Calculated properties

We ran r²SCAN on tetragonal hafnium titanium vanadium nitride (HfTiVN₃) [I4mm, no. 107] (biaxially strained by +2.4% in the (001) plane, cell otherwise fixed) and found that its electronic density of states near the Fermi level (within about 0.2 eV) is 0.559 states/eV per atom, its strain-induced change in total energy is 25.82 meV/atom and its average in-plane stress (tensile positive) is 15.77 GPa.
We ran WC on trigonal ytterbium manganese antimonide (YbMn₂Sb₂) [P3̄m1, no. 164] ((0001) biaxial strain, ε = -3%) (remark: doubtful: the average over energy may be far from the value at the Fermi level itself, and can even change the other way) and found that its electronic density of states near the Fermi level (within about 0.2 eV) is 0.926 states/eV per atom.
When MoRu2Al [Fm-3m] is calculated with GGA-PBEsol, the electronic density of states near the Fermi level (within about 0.2 eV) is 0.951 states/eV per atom and the mean Fermi speed is 2.434 10⁵ m/s.
We ran GGA-PBE on monoclinic tantalum oxide (Ta₆O) [C2/m, no. 12] ((001) biaxial strain, ε = -1%) and found that its electronic density of states near the Fermi level (within about 0.2 eV) is 0.525 states/eV per atom.
When trigonal intermetallic MnCoNi [P3m1, no. 156] ((0001) biaxial strain, ε = -1.5%) is calculated with WC, the electronic density of states near the Fermi level (within about 0.2 eV) is 1.628 states/eV per atom, the mean Fermi speed is 2.625 10⁵ m/s and the maximum spin magnetic moment on a single atom is 0.000 Bohr magnetons.
When IrNiSi2 [Pmc21] is calculated with PW91, the electronic density of states near the Fermi level (within about 0.2 eV) is 0.340 states/eV per atom.
We ran WC on monoclinic intermetallic Pd₃AgCu₂Sn₂ [Pm, no. 6] and found that its electronic density of states near the Fermi level (within about 0.2 eV) is 0.387 states/eV per atom.
When cubic Laves phase Ir₂Y ((001) biaxial strain, ε = +0.5%) is calculated with GGA-PBE, the electronic density of states near the Fermi level (within about 0.2 eV) is 0.608 states/eV per atom.
We ran PBE+D3(BJ) on monoclinic nickel rhodium chloride (NiRhCl₆) [C2, no. 5] and found that its electronic density of states near the Fermi level (within about 0.2 eV) is 0.615 states/eV per atom, its spin polarisation near the Fermi level is 93.82 % and its maximum spin magnetic moment on a single atom is 0.882 Bohr magnetons.
When monoclinic iron cobalt nickel boride (FeCo₂NiB₂) [Cm, no. 8] ((001) biaxial strain, ε = +2%) is calculated with GGA-PBEsol, the electronic density of states near the Fermi level (within about 0.2 eV) is 1.042 states/eV per atom, the spin polarisation near the Fermi level is -47.65 % and the maximum spin magnetic moment on a single atom is 2.033 Bohr magnetons.
We ran rev-vdW-DF2 on MnGeSSe [Pmn21] and found that its electronic density of states near the Fermi level (within about 0.2 eV) is 0.196 states/eV per atom, its spin polarisation near the Fermi level is 6.51 % and its maximum spin magnetic moment on a single atom is 4.281 Bohr magnetons.
When monoclinic tantalum germanide (Ta₄Ge₃) [C2/m, no. 12] is calculated with DFT-LDA, the electronic density of states near the Fermi level (within about 0.2 eV) is 0.624 states/eV per atom.
When cubic Al [Fm3̄m, no. 225] is calculated with vdW-DF-C09, the electronic density of states near the Fermi level (within about 0.2 eV) is 0.389 states/eV per atom, the mean Fermi speed is 15.04 10⁵ m/s, the Voigt–Reuss–Hill shear modulus is 33.25 GPa, the Hill-averaged Young's modulus is 87.47 GPa, the c11 is 115.7 GPa and the c12 is 60.65 GPa. In experiments on it, the shear modulus is 25 GPa (approximate), the Young's modulus is 69 GPa (wire), the C11 is 108.2 GPa (single crystal, 293 K, isothermal) and the C12 is 62 GPa (fcc).
When AlGa3N2Sb2 [Cm] (at 1.5 GPa) is calculated with GGA-PBEsol, the electronic density of states near the Fermi level (within about 0.2 eV) is 0.222 states/eV per atom.
We ran GGA-PBEsol on monoclinic Ni₃CoGeSi₃ [Pm, no. 6] ((001) biaxial strain, ε = +1%) (remark: doubtful: the average over energy may be far from the value at the Fermi level itself, and can even change the other way) and found that its electronic density of states near the Fermi level (within about 0.2 eV) is 0.285 states/eV per atom.
When hexagonal zirconium telluride (ZrTe) [P6̄m2, no. 187] (biaxially strained by +1.5% in the (0001) plane, cell otherwise fixed) is calculated with DFT-LDA (remark: doubtful), the electronic density of states near the Fermi level (within about 0.2 eV) is 0.165 states/eV per atom.